First-principles data

orthorhombic W7Ni8Pd9 in Pmmm was studied in r²SCAN, where its formation energy equals 0.0 eV/atom. Within r²SCAN, the orthorhombic CsPb3O6 (001) surface in Cmcm is found to have a work function of 2.2 eV.